Calculated properties

When a Hf atom (bonded to 4 F, and to O of the surface) of intact adsorbed HfF4 on α-cristobalite SiO2(101) with OSiMe3 and OH coverages of 2.4 and 2.4 nm⁻² (surface concentration Γ = 0.61 nm⁻²) is calculated with r2SCAN on r2SCAN+rVV10 geometries (remark: one of several forms of this termination), the ground-state Bader charge of Hf is 2.72 e, the Bader charge on Hf in the core-hole state, including the charge of the hole is 2.98 e and the increase in the adsorbate's Bader electron population with the core hole (an overestimate of the charge transfer) is 0.19.
When the hydrogen-hydrogen pair (H_i–H_i) in ordered Hf0.5Zr0.5O2 (space group Pc) (polar o-phase, (001) planes stacked Hf/Zr/Hf/Zr, q = 0) is calculated with r2SCAN, the atoms-in-molecules (AIM) charge of one hafnium atom 2.7 Å from the defect's center is 2.65 e, the atoms-in-molecules (AIM) charge of one oxygen atom 2.7 Å from the defect's center is -1.35 e, the atoms-in-molecules (AIM) charge of one hafnium atom 2.8 Å from the defect's center is 2.65 e, the atoms-in-molecules (AIM) charge of one zirconium atom 3.0 Å from the defect's center is 2.67 e, the atoms-in-molecules (AIM) charge of one zirconium atom 4.1 Å from the defect's center is 2.67 e and the atoms-in-molecules (AIM) charge of one oxygen atom 4.4 Å from the defect's center is -1.34 e.
We ran r2SCAN on the hafnium vacancy (V_Hf) in monoclinic HfO2 (space group P21/c) (defect charge of -4) and found that its average partial charge from Bader analysis of 2 hafnium atoms 3.3 Å away from the defect center is 2.63 e, its average partial charge from Bader analysis of 3 hafnium atoms 3.4 Å away from the defect center is 2.63 e, its atoms-in-molecules (AIM) charge of one hafnium atom 3.5 Å from the defect's center is 2.63 e, its atoms-in-molecules (AIM) charge of one oxygen atom 3.6 Å from the defect's center is -1.29 e and its atoms-in-molecules (AIM) charge of one oxygen atom 3.7 Å from the defect's center is -1.30 e.
When a Hf atom (bonded to 6 O at 1.96 to 2.54 Å; 2.6 Å from the defect's centre; 5.5 Å into the amorphous HfO2 from the electrode's outer plane) at an O vacancy (4.2 Å into the amorphous HfO2 from the electrode's outer plane) in a stack of amorphous HfO2 sandwiched between TiN(001) electrodes with 5.2 additional O atoms/nm² is calculated with r2SCAN (remark: one small model of the interface; the stack has a lower, rebuilt form; includes a wider rearrangement of the stack; atoms move off their sites; the defect has rebonded away from its first site), the ground-state Bader charge of Hf is 2.71 e and the change in the atom's electron count on creating its core hole, for bands within about 1 eV of the Fermi level is 0.31.
When a Hf atom (bonded to 4 N, and to 2 O of the surface) of intact adsorbed Hf(NMe2)4 on O-covered Mo(110) (0.50 ML, threefold sites, 2×1) (surface concentration Γ = 0.89 nm⁻²) is calculated with r2SCAN on r2SCAN+rVV10 geometries (remark: partly dissociated, with a bond stretched by over 18%; at best metastable, as a reacted form is lower), the ground-state Bader charge of Hf is 2.45 e, the Bader charge on Hf in the core-hole state, including the charge of the hole is 2.38 e and the increase in the adsorbate's Bader electron population with the core hole (an overestimate of the charge transfer) is 0.76.
We ran r2SCAN+rVV10 on lone hafnium atom on a free-standing one-layer 1T-PtSe2 membrane with one missing Se atom in the top face (at its adsorption site for approach from above) and found that its Q_B(Hf) is 1.79 e, its Hirshfeld-partitioned spin magnetization on Hf is 0.00 Bohr magnetons, its M_tot is 0 Bohr magnetons and its minimum Hf–Pt distance is 2.50 angstrom.
We ran r2SCAN on r2SCAN+rVV10 geometries on a Hf atom (in F4Hf; bonded to 4 F, and to Cl of the surface) of reacted HfF4 (turned into ClF4Hf (with Cl from the slab, on Si)) on Cl/Si(100)-(2×1) (1 ML, one Cl per dimer atom) (surface concentration Γ = 0.85 nm⁻²) (remark: other products may be lower; less sure, as electrons probably drifted into a level that the hole pulls down) and found that its Bader charge on Hf in the core-hole state, including the charge of the hole is 2.81 e and its increase in the adsorbate's Bader electron population with the core hole (an overestimate of the charge transfer) is 0.42.
When a Hf atom (in C13H17HfO; bonded to O and 10 C, and to 2 Ru of the surface) of reacted Hf(MeCp)2Me(OMe) (split into C13H17HfO (on Ru) and CH3 (on Ru)) on adsorbate-free Ru(0001) (surface concentration Γ = 0.63 nm⁻²) is calculated with r2SCAN on r2SCAN+rVV10 geometries (remark: other products may be lower), the ground-state Bader charge of Hf is 2.02 e, the Bader charge on Hf in the core-hole state, including the charge of the hole is 1.74 e and the increase in the adsorbate's Bader electron population with the core hole (an overestimate of the charge transfer) is 1.03.